| compound | space group | method | result |
|---|---|---|---|
| Ti₅N₂ (titanium nitride) | C2/c | r2SCAN meta-GGA | average Bader charge of Ti 0.81 e; average Bader charge of N -2.02 e |
| ReH₇C₂O₅ | P1̄ | r2SCAN+rVV10 | 5d-projected electron count per Re site in the occupied bands 3.9; centre of gravity of the occupied Re 5d states with respect to the top of the valence band -4.26 eV; 1s-projected electron count per H site in the occupied bands 0.7; centre of gravity of the occupied H 1s states with respect to the top of the valence band -5.05 eV; 2p-projected electron count per C site in the occupied bands 3.0; centre of gravity of the occupied C 2p states with respect to the top of the valence band -3.87 eV |